crystal  case  method  remark  Zn 2p binding energy relative to the average for zinc in the defect-free film [eV]
amorphous In-Zn oxide (In:Zn = 1:1)  Zn atom (neighbours O at 1.92, 1.96 and 1.97 Å; H at 1.64 Å; nearest metal Zn at 2.71 Å; 1.64 Å from the defect) at interstitial H (charge -1; as H on metal; nearest metals Zn at 1.6 Å, In at 1.9 Å, Zn at 2.2 Å, In at 3.2 Å and In at 3.2 Å)  HSE06 ΔSCF on r2SCAN geometries  not checked against measurements; a learned potential made the glass; usually not the lowest form at this charge; without the cell's charged background, about 0.2 eV higher per unit of positive charge  0.06
amorphous InGaZnO<sub>4</sub> (a-InGaZnO<sub>4</sub>)  Zn atom (with a share of the trapped electrons; neighbours O at 1.98 and 2.19 Å; H at 1.70 Å; nearest metal Ga at 2.51 Å; 1.42 Å from the defect) at an O vacancy with one H 2.1 Å away (charge -1; as H on metal; the missing O was bonded to 1 Ga and 2 Zn; the metals nearest to the vacant site are Zn at 1.4 Å, Ga at 1.6 Å, Zn at 2.8 Å, Zn at 3.4 Å and Zn at 3.6 Å)  r2SCAN ΔSCF  not checked against measurements; a learned potential made the glass; metals trap two of the electrons, and in HSE06 such forms are almost never as stable as charge +1; without the cell's charged background, about 0.2 eV higher per unit of positive charge  -0.07
Ga-Zn-O in the amorphous phase (Ga:Zn at. ratio 1:1)  Zn atom (neighbours O at 1.95, 1.99, 2.11 and 2.26 Å; nearest metal Ga at 3.04 Å; 3.37 Å from the defect) at an O vacancy (charge +2; the missing O was bonded to 2 Ga and 2 Zn; nearest metals Ga at 1.8 Å, Ga at 2.0 Å, Zn at 2.1 Å, Zn at 2.6 Å and Zn at 3.4 Å)  HSE06 ΔSCF on r2SCAN geometries  not checked against measurements; a learned potential made the glass; without the cell's charged background, about 0.2 eV higher per unit of positive charge  0.83